First-principles data

When the etch step (*O)2SiF2 + HCl(g) → (*O)SiClF2 + *OH (HCl breaking the Si-O back bond; once the site has reacted with 1 HF) on α-cristobalite SiO2(101) with 4.9 ≡Si-OH per nm² (one OH per surface Si bearing it) (1.63 nm² surface cell) is calculated with r²SCAN+rVV10, the zero-point correction to the activation barrier (from the adsorbed state) is -0.04 eV, the zero-point correction to the transition-state energy (relative to the separated reactants) is 0.02 eV, the zero-point correction to the adsorption energy before reaction is 0.06 eV and the zero-point correction to the reaction energy (from the separated reactants to the product) is 0.13 eV. We ran r²SCAN+rVV10 on the etch step (*Si)(*SiH)2Si(OH) + H2O(g) + NH3(g) → (*Si)(*SiH)Si(OH)2 + *SiH2 + NH3(g) (H2O breaking the Si-Si chain bond, with NH3 as the proton's relay) on Si(110) with a monolayer of H (one on each outermost Si atom) (1.25 nm² surface cell) and found that its zero-point correction to the activation barrier (from the adsorbed state) is -0.10 eV, its zero-point correction to the transition-state energy (relative to the separated reactants) is 0.07 eV, its zero-point correction to the co-adsorption energy of both molecules before reaction is 0.16 eV and its zero-point correction to the reaction energy (from the separated reactants to the separated products) is 0.03 eV. We ran r²SCAN+rVV10 on the reaction SiH2* → Si* + H2(g) (elimination from an adsorbed fragment; the group's H leaves with one of its own H atoms) bridging neighbouring atoms of two dimers in one row (Ge and Ge) on otherwise clean Si(001)-2×1, with its top layer of Ge (2.36 nm² cell) (remark: the reference surface relaxed to a lower form) and found that its zero-point correction to the activation barrier is -0.12 eV and its zero-point correction to the reaction energy (to the separated products) is -0.15 eV. We ran r²SCAN+rVV10 on the etch step *Si + *NH2 + HCl(g) → *Si-Cl + NH3(g) (HCl turning NH2 into NH3; once the site has reacted with 2 HCl) on bare β-Si3N4(0001) (1.50 nm² cell) (remark: the surface is metastable, as it has a lower form) and found that its zero-point correction to the activation barrier (from the adsorbed state) is -0.04 eV, its zero-point correction to the transition-state energy (relative to the separated reactants) is 0.04 eV, its zero-point correction to the adsorption energy before reaction is 0.08 eV and its zero-point correction to the reaction energy (from the separated reactants to the separated products) is 0.03 eV. When the reaction SnH4(g) + H* → SnH3* + H2(g) (exchange with a surface group; the two bonds swap partners) at a surface Ge atom on Ge(111) surface covered with adsorbed hydrogen (1.25 nm² surface cell) is calculated with r²SCAN+rVV10, the zero-point correction to the activation barrier (from the adsorbed state) is -0.06 eV, the zero-point correction to the transition-state energy (relative to the separated reactants) is -0.03 eV and the zero-point correction to the adsorption energy before reaction is 0.03 eV.